{"formula": "HfZrO4", "sg": "Pc", "case": "C on O's site next to Sr on Hf's site, polar orthorhombic phase, Hf and Zr in alternate (001) planes, charge +4, at a 3-fold site of O, C1 symmetry, local vibrational mode: the 2nd highest of 5", "xc": "r²SCAN", "remark": "the structure changed as it relaxed", "fraction of the mode's kinetic energy localized on the defect's C atom": 0.72, "normalized kinetic energy distribution (KED) weight in the mode for a neighboring O atom 1.29 Å away from the defect's C": 0.16, "normalized kinetic energy distribution (KED) weight in the mode for a neighboring O atom 1.28 Å away from the defect's C": 0.11}
{"formula": "low-density amorphous structure of InGaZnO₄ at 5.53 grams per cubic centimetre", "case": "O atom (bonded to 1 Ga and 3 Zn at 1.87 to 2.07 Å), quenched, defect-free, sample ID 7", "xc": "HSE06 on r2SCAN geometries", "remark": "such values missed their lab check; a learned potential made the glass", "C_Q(¹⁷O) [MHz]": -3.05}
{"formula": "gas-phase reaction ZrCp(NMe2)3 + HF → ZrF(NMe2)3 + CpH", "xc": "CCSD(T)//PBE0-D3(BJ)", "remark": "not checked against measurements", "molar enthalpy of reaction, Δ_rH_m, at 298 K [kJ/mol]": -23.4}
{"formula": "regular silicon-silicon bond with extra sulfur close to the interface between SiO₂ and Si(001) (model 2)", "case": "1.9 Å deep in Si, measured from interface 1", "xc": "HISS", "remark": "one site in one model; the passivant doesn't stay bonded at the defect; the defect moves or rebonds away from this site; not checked against measurements", "binding energy E_b referenced to an isolated S atom, positive for a bound state, with the defect charge unchanged at 0 [eV]": 3.26, "dissociation energy to release a free S atom with the Fermi level at the VBM of Si (positive if bound) [eV]": 3.26, "energy gained on binding a free sulfur atom when the Fermi level lies at silicon mid-gap [eV]": 3.26, "sulfur binding energy referenced to the free atom for a Fermi level at the silicon conduction band edge (positive when bound) [eV]": 3.26}
{"formula": "SiH₃N(CH₃)₂_ad → SiH₂N(CH₃)₂_ad + H_ad on RhSi(011) (MnP-type, Si-terminated, axes b < a < c)", "xc": "RPBE//rev-vdW-DF2", "remark": "not checked against measurements", "reaction energy with each species adsorbed separately [eV]": -0.83}
{"formula": "amorphous Si₃N₄ with NH₂ and NH surface densities of 4.3 and 4.3 nm⁻²", "case": "etch step (*N)2Si(OH)2 + H2O(g) → (*N)Si(OH)3 + *NH (H2O breaking the Si-N back bond; once the site has reacted with 1 H2O), Si center, neighbors before reaction O (1.63 Å), O (1.66 Å), N (1.75 Å) and N (1.79 Å), scission of the 1.75 Å bond, 1.16 nm² cell", "xc": "HSE06-D3(BJ)//r2SCAN+rVV10", "remark": "not checked against measurements; one patch of a glass that a learned potential made; one site of one small amorphous model; the surface is metastable, as it has a lower form", "E_ads = E(surface + reactant) − E(surface) − E(reactant) [eV]": -0.57, "reaction energy at the most favourable site found (product relative to separated reactants) [eV]": -1.15}
{"formula": "a 6-atom Ag cluster on Si(111), with one CH3 on each top Si atom", "case": "unreacted with the surface", "xc": "PBEsol", "remark": "the same calculation in r2SCAN+rVV10 missed its lab check; may include a change of the surface itself", "energy of the heaped or upright form less the flat-lying form [eV]": 0.07}
{"formula": "α-quartz GeO2", "sg": "P3121", "case": "interstitial Mg, with the pure elements as reservoirs", "xc": "rev-vdW-DF2 with HSE06 band edges", "remark": "a lower state may be missing; not checked against measurements", "midgap formation energy [eV]": -3.85, "q minimizing the formation energy E_f(q) at E_F = E_g/2 above the VBM [e]": 2}
{"formula": "(011̄2) surface of α-AlF₃ at its pentacoordinate site", "case": "reaction Al* + 3 F* + 2 pyridine(g) → Al vacancy + AlF3(py)2(g) (py = pyridine) at a top Al atom (originally bonded to 5 F), simulation cell with a 1.92 nm² cross-section parallel to the surface", "xc": "RPBE//r2SCAN+rVV10", "remark": "not checked against measurements", "energy change of the overall reaction per etched atom [eV]": 1.30}
{"formula": "amorphous In-Ga-Zn oxide (In:Ga:Zn = 1:3:2)", "case": "Ga atom (bonded to 4 O at 1.81 to 1.95 Å), defect-free, quenched sample 3", "xc": "HSE06 on r2SCAN geometries", "remark": "such values missed their lab check; a learned potential made the glass", "⁷¹Ga C_Q [MHz]": -29.6}
{"formula": "amorphous SiO₂ with 4.1 OH per 100 Å² of surface", "case": "reaction [C5H8O2]H* + RuO4 → [C5H8O2]ORuO2(OH)* at a full inhibitor layer of pivalic acid (bound by tBuCOOH + OH* → C5H9O2* + H2O; 2.8 per nm²), cell footprint 1.45 nm²", "xc": "r2SCAN+rVV10", "remark": "one patch of a glass that a learned potential made; the slab has a lower form", "H–O distance between the reacting atoms in the transition state [Å]": 1.14, "C–O distance between the reacting atoms in the transition state [Å]": 2.36, "C–H distance between the reacting atoms in the transition state [Å]": 1.43}
{"formula": "wurtzite ZnO with Be on 50% of the cation sites", "case": "stress-free, one quasi-random Zn24Be24O48 cell, single domain", "xc": "PBEsol", "remark": "the same calculation in r2SCAN+rVV10 missed its lab check", "d31 [pm/V]": -2.6, "d15 [pm/V]": -4.7}